{"formula": "TiWCo4 intermetallic", "sg": "#216", "case": "+1.5% biaxial strain in the (111) plane", "xc": "MACE-MPA-0 (machine-learned potential)", "V/N [Å3/atom]": 12.4}
{"formula": "MnP-type WP", "sg": "Pnma", "case": "at 3 GPa", "xc": "PBE", "electronic density of states near the Fermi level (within about 0.2 eV) [states/eV per atom]": 0.408}